Crystal & Case & Functional & Remark & NQCC C_Q for Ga-71 [MHz] & Quadrupolar asymmetry parameter ηQ \\
\hline
a-InGaZnO₄ at a low density of 5.24 g/cm³ & Ga atom (bonded to 4 O; 3.94 Å from the defect) at interstitial H (charge -1; as H on metal; nearest metals Ga at 1.5 Å, Ga at 2.8 Å, Zn at 3.0 Å, Ga at 3.1 Å and Zn at 3.7 Å) & r2SCAN & such values missed their lab check; a learned potential made the glass; usually not the lowest form at this charge & 14.4 & 0.52 \\